Computed values

compound & method & remark & result \\
\hline
vertical MoS$_{2}$/GaS heterostructure of monolayers & r2SCAN+rVV10 & - & interlayer adhesion energy 15.0 meV Å⁻²; van der Waals gap 3.47 Å; interface dipole potential step 0.0575 eV \\
Fm-3m HfN (100)/P-6m2 WC (10-10) junction & r2SCAN+rVV10 & - & W$_{sep}$ 3.54 J/m2; shortest nearest-neighbour distance across the interface 2.22 Å; work function difference (HfN minus WC) -3.29 eV \\
Fm-3m Pd(100) on P21/m PbTi3O7(001), fit 4 & r2SCAN+rVV10 & this method failed a lab check: work of separation & W$_{sep}$ 1.37 J/m2 \\
Pca2$_{1}$ ZrO$_{2}$ (100) with an I4/mcm Ir$_{3}$Si (001) overlayer & r2SCAN+rVV10 with HSE06 band edges & this method failed a lab check: a barrier's change between two metals on one substrate & n-type Schottky barrier 1.92 eV; p-type Schottky barrier 3.58 eV \\